When interstitial N (N_i) in zinc blende Ge0.5Si0.5 (modeled as ordered, charge state q = +1) is calculated with r2SCAN meta-GGA (remark: rough, as its electronic state depends on the k-points), the interatomic separation r(N-Si) for the 2 Si atoms closest to N is 1.76 Å, the stretching force constant between nitrogen and each of its 2 nearest silicon atoms is 14.6 eV/Å², the nearest-neighbor N–Ge distance is 1.86 Å and the bond-stretching force constant k between N and its nearest Ge neighbor is 16.2 eV/Å².